O6SeSnZn (space group P312) | HSE | theoretical band gap 2.87 eV
CGe3HfPbSi2 (space group Cm) | r2SCAN+SOC | enthalpy of formation 0.30 eV per atom
Zr4S5Se3 (space group Cm) | LDA | theoretical band gap 0.00 eV
Ag-In-Sn compound Ag2InSn (space group Amm2) | SG4 | volume per atom 20.6 Å^3/atom